| Compound | Symmetry | Case | Functional | Remark | Valence band maximum below the vacuum level [eV] |
|---|---|---|---|---|---|
| ordered W₀.₅Mo₀.₅SSe | - | isolated sheet, +2.25% in-plane biaxial strain | PBEsol | - | 5.54 |
| 4H-SiC | P63mc | (10-10) surface, 5.4 Å film, hydrogen-capped | PBE | - | 5.11 |
| rhombohedral ordered Cd₀.₅Hg₀.₅S₀.₅Te₀.₅(112̄0) surface | R3m | t_film = 4.4 Å | LDA | - | 5.67 |
| MoSeTe | P63mc | sheet, 1 layer | LDA | doubtful | 5.00 |